DFT results

| Crystal | System | Method | Remark | Result |
|---|---|---|---|---|
| OSG (SiCOH) with two methyl groups per three Si atoms (modeled as Si27C18O45H54) | reaction Si-CH3 + HF → Si-F + CH4 of one molecule with one Si-CH3 bond, scission of a representative 1.84 Å bond, with 3 O and 1 C around the attacked silicon and 3 H and 1 Si around the leaving carbon, whose other bonds lie 110°, 111° and 111° from it | r2SCAN+rVV10 | barely checked against measurements; the glass is a bond-switching model; probably about 0.2 eV too low, to judge by coupled cluster on molecules | transition-state energy (relative to the free gas and the empty glass) 1.40 eV; activation barrier (from the molecule's lowest state beside the bond) 1.86 eV |
| 4-atom Ti cluster on the unpassivated (001) surface of β-Mo2N-type tetragonal W2N | lowest-energy structure found, unreacted with the surface | DFT-PBEsol | the same calculation in r2SCAN+rVV10 missed its lab check; rests on an intact structure that is metastable against reacting with the surface; the surface is metastable, as it has a lower form | binding energy per atom against isolated adatoms (positive if bound) 0.50 eV; energy to detach one atom as an isolated adatom 1.17 eV; energy per atom relative to the bulk metal -0.16 eV; binding energy per atom against free atoms (positive if bound) 5.99 eV; energy to split into adsorbed clusters of 2 and 2 atoms 1.33 eV |